r²SCAN gives SrLa2Cu2O6 (I4/mmm) a density of states effective mass for electrons of 3.8 m₀, a 300 K effective density of conduction-band states NC of 1.9e+20 per cm³, an energy of the next same-spin conduction band above the lowest conduction band of 0.00 eV, a mh* of 0.60 m₀, a DOS effective mass m*_DOS (holes) of 3.2 m₀ and an effective valence band density of states (300 K) of 1.4e+20 per cm³.